Computed values

We ran DFT-r2SCAN on V_O near the a-SiO2/β-Ga2O3(-201) interface (3.1 Å deep in the a-SiO2 layer measured from interface 2, bonded to 2 Si) (remark: one site in one model; a metastable level in HSE06; not converged with the cell's size; the same calculation in HSE06 missed its lab check) and found that its (+1/0) trap energy level above the β-Ga2O3 valence band (ET − EV) is 1.03 eV.